With optB88-vdW//rev-vdW-DF2, we obtain for CH3 adsorbate on Ir(111) predosed with 1.9 hfac per square nanometre (1.61 nm² cell, hfac: hexafluoroacetylacetonate) (remark: the same calculation in rev-vdW-DF2 missed its lab check on clean surfaces; the clean surface's cell may differ in width) a change in adsorption energy from the clean surface (positive if weaker) of 0.10 eV.
Calculations on Si2Cl6 adsorbed on Si-terminated Mo3Si(110) precovered with 8.9 Si per nm² (1.35 nm² cell) with RPBE//rev-vdW-DF2 (remark: the same calculation in rev-vdW-DF2 missed its lab check on clean surfaces; it binds differently on the clean surface) yield a change in adsorption energy from the clean surface (positive if weaker) of -0.51 eV.
Calculations on COOH adsorbed on the (10-15) face of ruthenium with an existing adlayer of 1.8 acac/nm² (1.69 nm² cell, acac: acetylacetonate) with r2SCAN+rVV10//rev-vdW-DF2 (remark: the same calculation in rev-vdW-DF2 missed its lab check on clean surfaces; the clean surface's cell may differ in width) yield a change in adsorption energy from the clean surface (positive if weaker) of -0.49 eV.
Calculations on atomic I adsorbed on Si-terminated C54-TiSi2(111) precovered with 1.7 C6H6 per nm² (1.82 nm² cell) with rev-vdW-DF2 (remark: this method missed its lab check on clean surfaces; the clean surface's cell may differ in width) yield a change in adsorption energy from the clean surface (positive if weaker) of -0.13 eV.
Calculations on TiBr4 on Al-precovered (17.1 nm⁻²), Al-terminated Al3Ti(110) (cell cross-section 1.4 nm^2) with RPBE//rev-vdW-DF2 (remark: the same calculation in rev-vdW-DF2 missed its lab check on clean surfaces; the program warned about an electronic state; it binds differently on the clean surface) yield a change in adsorption energy from the clean surface (positive if weaker) of 1.13 eV.
Calculations on B(ads) on Rh(111) predosed with B to 23.5 atoms per nm² (cell cross-section 1.57 nm^2) with RPBE//rev-vdW-DF2 (remark: the same calculation in rev-vdW-DF2 missed its lab check on clean surfaces; the surface itself rearranges; the layer has a lower arrangement that the search missed; the search may have missed a lower arrangement of the layer; the clean surface's cell may differ in width) yield a change in adsorption energy from the clean surface (positive if weaker) of -0.35 eV.
Calculations on SiH2I adsorbed on Ni/Si-terminated NiSi(111) precovered with 1.9 dmap per nm² (1.54 nm² cell, dmap: 1-dimethylamino-2-propoxide) with RPBE//rev-vdW-DF2 (remark: the same calculation in rev-vdW-DF2 missed its lab check on clean surfaces; the layer has a lower arrangement that the search missed; the clean surface's cell may differ in width) yield a change in adsorption energy from the clean surface (positive if weaker) of -0.37 eV.
Calculations on NbF5 adsorbed on Si-terminated NbSi2(10-12) precovered with 6.5 CH3 per nm² (1.53 nm² cell) with RPBE//rev-vdW-DF2 (remark: the same calculation in rev-vdW-DF2 missed its lab check on clean surfaces; the surface itself rearranges; an adsorbed state may be short-lived; a ligand has nearly left the adsorbed molecule; may include a further rebuilding of the surface; it binds differently on the clean surface) yield a change in adsorption energy from the clean surface (positive if weaker) of -0.55 eV.
With rev-vdW-DF2, we obtain for SiH3SiHSiH3 adsorbed on silicon-terminated IrSi(011) (lattice axes b < a < c) with a precoverage of 8.9 Cl per nm² (cell cross-section 1.57 nm^2) (remark: this method missed its lab check on clean surfaces; the layer rearranges into a higher form than its reference, and a lower one may exist; an adsorbate has partly split; an adsorbed state may be short-lived) a change in adsorption energy from the clean surface (positive if weaker) of 1.63 eV.
With rev-vdW-DF2, we obtain for atomic I adsorbed on Co/Si-terminated CoSi(100) precovered with 0.6 iPr-dad per nm² (1.56 nm² cell, iPr-dad: 1,4-diisopropyl-1,4-diazabutadiene) (remark: this method missed its lab check on clean surfaces; the clean surface's cell may differ in width) a change in adsorption energy from the clean surface (positive if weaker) of -0.19 eV.
With optB88-vdW//rev-vdW-DF2, we obtain for Mo(CH2CHCH2)Cp(CO)2 adsorbed on Mo(110) precovered with 11.4 O per nm² (cell cross-section 1.75 nm^2) (remark: the same calculation in rev-vdW-DF2 missed its lab check on clean surfaces; the layer rearranges into a higher form than its reference, and a lower one may exist; it may split as it lands; the layer has a lower arrangement that the search missed) a change in adsorption energy from the clean surface (positive if weaker) of 3.51 eV.
With optB88-vdW//rev-vdW-DF2, we obtain for Ni(CO)4_ad on the mixed Al–Ni termination of NiAl(110) already covered by Ni adatoms at an areal density of 22.4 nm⁻² (cell cross-section 0.94 nm^2) (remark: the same calculation in rev-vdW-DF2 missed its lab check on clean surfaces; the surface itself rearranges; an adsorbed state may be short-lived; it may split as it lands) a change in adsorption energy from the clean surface (positive if weaker) of -1.06 eV.